Calculations on SiH3Cl adsorbed on Si-terminated tetragonal WSi2(112) precovered with 4.0 N(CH3)2 per nm² (1.24 nm² cell) with rev-vdW-DF2 yield a sum of net atomic Bader charges over the adsorbate of -0.01 e, a work function shift upon adsorption of 0.24 eV and a maximum harmonic vibrational wavenumber of the adsorbate of 2193 cm^-1.
Calculations on NH2 adsorbed on Ru(0001) precovered with 6.9 CH3 per nm² (1.02 nm² cell) with rev-vdW-DF2 yield a sum of net atomic Bader charges over the adsorbate of -0.35 e, a work function shift upon adsorption of -0.06 eV and a maximum harmonic vibrational wavenumber of the adsorbate of 3404 cm^-1.
Calculations on adsorbed AlH(CH₃) on Al-terminated Al₃Ta(110) carrying 5.7 pre-adsorbed I per nm² (1.4 nm² cell) with rev-vdW-DF2 (remark: the layer rearranges into a higher form than its reference, and a lower one may exist; an adsorbed state may be short-lived) yield a sum of net atomic Bader charges over the adsorbate of 0.35 e, a work function shift upon adsorption of -0.16 eV and a maximum harmonic vibrational wavenumber of the adsorbate of 3008 cm^-1.
Calculations on CHCH(CH)O on Ir(100) with rev-vdW-DF2 yield a sum of net atomic Bader charges over the adsorbate of -0.69 e, a work function change upon adsorption at one adsorbate per 1.19 nm² of -0.40 eV and a maximum harmonic vibrational wavenumber of the adsorbate of 3000 cm^-1.
With rev-vdW-DF2, we obtain for CHCHC* on CsCl-structured RuSi(110), Ru/Si-terminated, precovered with 14.4 Si nm⁻² (0.97 nm² cell) a sum of net atomic Bader charges over the adsorbate of -2.62 e, a work function shift upon adsorption of -0.19 eV and a maximum harmonic vibrational wavenumber of the adsorbate of 2968 cm^-1.
With r2SCAN+rVV10, we obtain for SiH2(NHtBu)2 adsorbed on bare TiN(111), ending in Ti (coverage 0.68 per nm², intact) (remark: the slab's magnetism is unchecked; the slab's magnetism is probably much exaggerated; at best metastable, as a reacted form is lower in r2SCAN+rVV10) an adsorbate charge state from Bader charge analysis (net charge, electron gain negative) of -1.28 e, a Δφ upon adsorption of -0.92 eV and an absolute net spin population of the adsorbate from Hirshfeld analysis of 0.38 μ_B.
With rev-vdW-DF2, we obtain for CH₂CH₂I adsorbed on Mo(110) with an F precoverage of 10.7 nm⁻² (1.12 nm² cell) (remark: the layer rearranges into a higher form than its reference, and a lower one may exist; an adsorbed state may be short-lived; the layer has a lower arrangement that the search missed) a sum of net atomic Bader charges over the adsorbate of -0.17 e, a work function shift upon adsorption of -0.59 eV and a maximum harmonic vibrational wavenumber of the adsorbate of 3053 cm^-1.
With rev-vdW-DF2, we obtain for RhCl(CO)₂ adsorbed on Rh(211) with an O precoverage of 7.5 nm⁻² (1.07 nm² cell) (remark: the layer rearranges into a higher form than its reference, and a lower one may exist) a sum of net atomic Bader charges over the adsorbate of -0.13 e, a work function shift upon adsorption of 0.62 eV and a maximum harmonic vibrational wavenumber of the adsorbate of 1868 cm^-1.
With rev-vdW-DF2, we obtain for CoCp2 adsorbed on Co/Si-terminated CoSi(100) precovered with 5.1 CH3 per nm² (1.56 nm² cell) a sum of net atomic Bader charges over the adsorbate of 0.29 e, a work function shift upon adsorption of -0.74 eV and a maximum harmonic vibrational wavenumber of the adsorbate of 3154 cm^-1.
Calculations on adsorbed Si₂H₆ on Si-terminated TaSi₂(101̄2) carrying 15.7 pre-adsorbed F per nm² (1.53 nm² cell) with rev-vdW-DF2 (remark: the surface itself rearranges; the layer rearranges into a lower form than its reference; it may split as it lands; the layer has a lower arrangement that the search missed; the search may have missed a lower arrangement of the layer; may include a further rebuilding of the surface) yield a sum of net atomic Bader charges over the adsorbate of 0.12 e, a work function shift upon adsorption of -0.57 eV and a maximum harmonic vibrational wavenumber of the adsorbate of 2196 cm^-1.